DFT results

DD-r2SCAN + one-dimensional multiphonon theory with HSE06 coupling run on 4H-carborundum, Pt interstitial, total spin moment of 0 μB in the +2 charge state and 1 μB in the +1 charge state (remark: from an extrapolated curve; such values missed their lab check badly, and real capture can be far faster) finished: direct multiphonon hole capture cross-section at 300 K, charge state +1 = 4.1e-17 cm²
HSE06 + one-dimensional multiphonon theory run on β-Ga2O3 (C2/m), vacancy of O next to a vacancy of O, on the O site with 3 Ga neighbours at a mean 1.87 Å and the O site with 3 Ga neighbours at a mean 1.87 Å, net spin 1 μB at charge +1 and 0 μB at charge 0, in a metastable form at charge +1 (remark: one charge is never the lowest (negative U); the carrier changes its orbital on the way; the host also self-traps holes; from an extrapolated curve; depends on where the coupling is taken; such values missed their lab check badly, and real capture can be far faster) finished: direct multiphonon hole capture cross-section at 300 K, charge state 0 = 1.2e-16 cm², direct multiphonon hole capture cross-section at 150 K, charge state 0 = 8.5e-17 cm², direct multiphonon hole capture cross-section at 450 K, charge state 0 = 1.7e-16 cm², hole trapping coefficient at 300 K via direct multiphonon emission, trap charge state 0 prior to capture = 7.2e-10 cm³/s, activation energy of the hole capture cross section near 300 K for charge state 0 = 0.02 eV
r2SCAN + one-dimensional multiphonon theory with HSE06 coupling run on quartz (silicon(IV) oxide) (P3221, No. 154), complex formed by the H interstitial and a native O interstitial, total magnetic moment 1 μB for q = 0 and 0 μB for q = -1, metastable configuration at q = -1 (remark: depends on where the coupling is taken; such values missed their lab check badly, and real capture can be far faster) finished: electron-capture cross section of the 0 charge state at 300 K, direct multiphonon process = 9.1e-22 cm²
HSE06 + one-dimensional multiphonon theory run on zincblende SiGe, complex formed by a Ge vacancy defect and the F interstitial, ordered compound, not a random alloy, M_tot(q = +1) = 0 μB, M_tot(q = 0) = 1 μB (remark: the same atoms are lower as another defect; one charge is never the lowest (negative U); such values missed their lab check badly, and real capture can be far faster) finished: direct multiphonon hole capture cross-section at 300 K, charge state 0 = 2.3e-14 cm², direct multiphonon hole capture cross-section at 150 K, charge state 0 = 4.2e-14 cm², direct multiphonon hole capture cross-section at 450 K, charge state 0 = 1.5e-14 cm², hole trapping coefficient at 300 K via direct multiphonon emission, trap charge state 0 prior to capture = 3.9e-07 cm³/s, activation energy of the hole capture cross section near 300 K for charge state 0 = -0.02 eV
DD-r2SCAN + one-dimensional multiphonon theory with HSE06 coupling run on diamond cubic elemental silicon (Fd-3m, No. 227), substitutional Pd, total spin moment of 1 μB in the +1 charge state and 0 μB in the 0 charge state (remark: the spin is unsure; the carrier changes its orbital on the way; from an extrapolated curve; such values missed their lab check badly, and real capture can be far faster) finished: direct multiphonon hole capture cross-section at 300 K, charge state 0 = 1.7e-15 cm²
HISS + one-dimensional multiphonon theory with HSE06 coupling run on β-trisilicon tetranitride, Au substituting for Si, total spin moment of 1 μB in the 0 charge state and 0 μB in the -1 charge state (remark: the spin is unsure; from an extrapolated curve; near or past the s-wave limit, so it only shows fast capture; depends on where the coupling is taken; such values missed their lab check badly, and real capture can be far faster) finished: direct multiphonon hole capture cross-section at 300 K, charge state -1 = 5.3e-16 cm²
r2SCAN + one-dimensional multiphonon theory with HSE06 coupling run on diamond-cubic Ge (Fd-3m), C on Ge's site next to interstitial H, net spin 1 μB at charge 0 and 0 μB at charge -1, in a metastable form at charge -1 (remark: such values missed their lab check badly, and real capture can be far faster) finished: electron-capture cross section of the 0 charge state at 300 K, direct multiphonon process = 1.1e-14 cm²
DD-r2SCAN + one-dimensional multiphonon theory with HSE06 coupling run on baddeleyite-type hafnium(IV) oxide, Pd substituting for Hf, total spin moment of 0 μB in the 0 charge state and 1 μB in the -1 charge state (remark: the host also self-traps holes; other routes probably dominate; depends on where the coupling is taken; such values missed their lab check badly, and real capture can be far faster) finished: direct multiphonon hole capture cross-section at 300 K, charge state -1 = 3.1e-21 cm²
HISS + one-dimensional multiphonon theory with HSE06 coupling run on α-gallium mononitride, complex formed by In substituting for Ga and a N vacancy defect, total spin moment of 1 μB in the +2 charge state and 0 μB in the +1 charge state (remark: such values missed their lab check badly, and real capture can be far faster) finished: direct multiphonon hole capture cross-section at 300 K, charge state +1 = 4e-19 cm²
HSE06 + one-dimensional multiphonon theory run on indium gallium zinc oxide (P2/m, No. 10), native Ga interstitial, ordered-cation model, N↑ − N↓ equivalent to 0 μB at q = +3 and 1 μB at q = +2, q = +3 not in its lowest-energy configuration but a metastable one (remark: the same atoms are lower as another defect; one charge is never the lowest (negative U); from an extrapolated curve; near or past the s-wave limit, so it only shows fast capture; such values missed their lab check badly, and real capture can be far faster) finished: electron-capture cross section of the +3 charge state at 300 K, direct multiphonon process = 4.8e-12 cm², electron-capture cross section of the +3 charge state at 150 K, direct multiphonon process = 7.4e-12 cm², electron-capture cross section of the +3 charge state at 450 K, direct multiphonon process = 3.7e-12 cm², electron trapping coefficient at 300 K via direct multiphonon emission, trap charge state +3 prior to capture = 0.00011 cm³/s, thermal activation energy of σn near 300 K, electron capture at q = +3 = -0.02 eV
HSE06 + one-dimensional multiphonon theory run on α-Al2O3 (R-3c), S on O's site, net spin 0 μB at charge +2 and 1 μB at charge +1 (remark: one charge is never the lowest (negative U); a lower electronic state was found; one vibration describes it poorly; such values missed their lab check badly, and real capture can be far faster) finished: direct multiphonon hole capture cross-section at 300 K, charge state +1 = 2.3e-18 cm², direct multiphonon hole capture cross-section at 150 K, charge state +1 = 2.6e-19 cm², direct multiphonon hole capture cross-section at 450 K, charge state +1 = 7e-18 cm², hole trapping coefficient at 300 K via direct multiphonon emission, trap charge state +1 prior to capture = 1.9e-11 cm³/s, activation energy of the hole capture cross section near 300 K for charge state +1 = 0.07 eV
DD-r2SCAN + one-dimensional multiphonon theory with HSE06 coupling run on hexagonal lanthanum sesquioxide, La vacancy defect, total magnetic moment 1 μB for q = 0 and 0 μB for q = -1, metastable configuration at q = 0 (remark: the same atoms are lower as another defect; the host also self-traps holes; from an extrapolated curve; other routes probably dominate; near or past the s-wave limit, so it only shows fast capture; such values missed their lab check badly, and real capture can be far faster) finished: direct multiphonon hole capture cross-section at 300 K, charge state -1 = 2.7e-14 cm²
r2SCAN + one-dimensional multiphonon theory with HSE06 coupling run on ZB gallium monoarsenide, Ru substituting for Ga, total spin moment of 1 μB in the 0 charge state and 2 μB in the -1 charge state (remark: the spin is unsure; depends on where the coupling is taken; such values missed their lab check badly, and real capture can be far faster) finished: electron-capture cross section of the 0 charge state at 300 K, direct multiphonon process = 5.1e-20 cm²
HISS + one-dimensional multiphonon theory with HSE06 coupling run on wurtzite aluminium nitride, N vacancy defect, total spin moment of 0 μB in the +1 charge state and 1 μB in the 0 charge state (remark: from an extrapolated curve; other routes probably dominate; such values missed their lab check badly, and real capture can be far faster) finished: electron-capture cross section of the +1 charge state at 300 K, direct multiphonon process = 9.3e-17 cm²